Calculated properties

1. HfGeO₄ [I4₁/a], ion: H, by: interstitial, directions: 3: a search for hops corrected in HSE06 (with a learned potential, which alone relaxed some or all structures) HSE06 hydrogen interstitial migration energy for three-dimensional diffusion 0.56 eV
2. GeSiO₄ [P3₁21], ion: H, by: interstitial, directions: 3: HSE06 (on a learned potential's structures, which DFT didn't relax again where its forces were small, with any size correction from that potential's own relaxations, and in HSE06's lattice) HSE06 hydrogen interstitial migration energy for three-dimensional diffusion 0.46 eV
3. Gd₃Si₂O₈Br [Ima2]: a search for hops corrected in HSE06 (with a learned potential, which alone relaxed some or all structures) HSE06 hydrogen interstitial migration energy for three-dimensional diffusion 2.26 eV
4. pyrochlore Lu2Ge2O7 [Fd-3m], ion: H, by: interstitial, directions: 3: HSE06 (on a learned potential's structures, which DFT didn't relax again where its forces were small, with any size correction from that potential's own relaxations, and in HSE06's lattice) HSE06 hydrogen interstitial migration energy for three-dimensional diffusion 0.69 eV
5. cation-ordered rocksalt Li₃NbO₄, ion: H, by: interstitial, directions: 3: HSE06 (on a learned potential's structures, which DFT didn't relax again where its forces were small, with any size correction from that potential's own relaxations, and in HSE06's lattice) HSE06 hydrogen interstitial migration energy for three-dimensional diffusion 0.50 eV
6. AcVO₃ (actinium vanadium oxide) [C2/c], ion: H, by: interstitial, directions: 3: HSE06 (on a learned potential's structures, which DFT didn't relax again where its forces were small, with any size correction from that potential's own relaxations, and in HSE06's lattice) HSE06 hydrogen interstitial migration energy for three-dimensional diffusion 0.36 eV
7. Ba2InNbO6 [Fm-3m], ion: H, by: interstitial, directions: 3: a search for hops corrected in HSE06 (with a learned potential, which alone relaxed some or all structures) HSE06 hydrogen interstitial migration energy for three-dimensional diffusion 0.42 eV
8. Ce2Ho3Pa3O16 [P-4m2]: HSE06 (on a learned potential's structures, which DFT didn't relax again where its forces were small, with any size correction from that potential's own relaxations, and in HSE06's lattice) HSE06 hydrogen interstitial migration energy for three-dimensional diffusion 0.30 eV
9. PrAlO3 [R-3c], ion: H, by: interstitial, directions: 3: a search for hops corrected in HSE06 (with a learned potential, which alone relaxed some or all structures) HSE06 hydrogen interstitial migration energy for three-dimensional diffusion 0.34 eV
10. spinel ZnFe₂O₄, ion: H, by: interstitial, directions: 3: a search for hops corrected in HSE06 (with a learned potential, which alone relaxed some or all structures) HSE06 hydrogen interstitial migration energy for three-dimensional diffusion 0.43 eV
11. rhombohedral LaGaO3 [R-3c], ion: H, by: interstitial, directions: 3: HSE06 (on a learned potential's structures, which DFT didn't relax again where its forces were small, with any size correction from that potential's own relaxations, and in HSE06's lattice) HSE06 hydrogen interstitial migration energy for three-dimensional diffusion 0.30 eV
12. Sr3AcMnFeTi2O12 [I41/amd], ion: H, by: interstitial, directions: 3: a search for hops corrected in HSE06 (with a learned potential, which alone relaxed some or all structures) HSE06 hydrogen interstitial migration energy for three-dimensional diffusion 0.34 eV
13. Ba₃In₂O₆ (barium indium oxide) [R-3c], ion: H, by: interstitial, directions: 3: HSE06 (on a learned potential's structures, which DFT didn't relax again where its forces were small, with any size correction from that potential's own relaxations, and in HSE06's lattice) HSE06 hydrogen interstitial migration energy for three-dimensional diffusion 0.48 eV
14. R-Nb2O5 [C2/m]: HSE06 (on a learned potential's structures, which DFT didn't relax again where its forces were small, with any size correction from that potential's own relaxations, and in HSE06's lattice) HSE06 hydrogen interstitial migration energy for three-dimensional diffusion 0.78 eV
15. CaMnP₄O₁₂ [C2/c]: a search for hops corrected in HSE06 (with a learned potential, which alone relaxed some or all structures) HSE06 hydrogen interstitial migration energy for three-dimensional diffusion 0.79 eV
16. Ga2O3 [Ia-3], ion: H, by: interstitial, directions: 3: HSE06 (on a learned potential's structures, which DFT didn't relax again where its forces were small, with any size correction from that potential's own relaxations, and in HSE06's lattice) HSE06 hydrogen interstitial migration energy for three-dimensional diffusion 0.56 eV
17. FeVO₄ (iron vanadium oxide) [P-43m], ion: H, by: interstitial, directions: 3: a search for hops corrected in HSE06 (with a learned potential, which alone relaxed some or all structures) HSE06 hydrogen interstitial migration energy for three-dimensional diffusion 0.13 eV
18. Sr₂FeTiO₆ (strontium iron titanium oxide) [I4/m], ion: H, by: interstitial, directions: 3: a search for hops corrected in HSE06 (with a learned potential, which alone relaxed some or all structures) (remark: here with no correction for the supercell's size) HSE06 hydrogen interstitial migration energy for three-dimensional diffusion 0.53 eV
19. TaV2O6 [P1]: a search for hops corrected in HSE06 (with a learned potential, which alone relaxed some or all structures) HSE06 hydrogen interstitial migration energy for three-dimensional diffusion 1.26 eV
20. scheelite-type BaMoO4 [I41/a], ion: H, by: interstitial, directions: 3: a search for hops corrected in HSE06 (with a learned potential, which alone relaxed some or all structures) HSE06 hydrogen interstitial migration energy for three-dimensional diffusion 0.45 eV
21. pyrochlore Y₂Ge₂O₇ [Fd-3m], ion: H, by: interstitial, directions: 3: a search for hops corrected in HSE06 (with a learned potential, which alone relaxed some or all structures) HSE06 hydrogen interstitial migration energy for three-dimensional diffusion 0.74 eV